DFT results

Within PBE, ilmenite LN (remark: doubtful: it includes the strain energy of another functional's geometry) is found to have an energy difference ΔE with respect to the C2/m phase of -23.73 meV atom⁻¹.
CsNdNi4As4 (C2/m) was studied in PBEsol, where its electronic DOS in a window of about ±0.2 eV centered on the Fermi energy equals 2.049 states/eV per atom, its near-EF spin polarization equals 68.08 % and its largest atomic spin magnetic moment equals 3.191 μB.